Simulation summary

compound, system, theory, remark, position of the +1/0 level above the valence-band top of orthorhombic HfO2 [eV], position of the 0/-1 level above the valence-band top of orthorhombic HfO2 [eV]
O vacancy with added H near the interface of orthorhombic HfO2(100) on amorphous SiO2, "in o-HfO2, 0.7 Å away from interface 1", HSE06, one site in one model; a metastable level; this method missed its lab check, 5.62, 5.49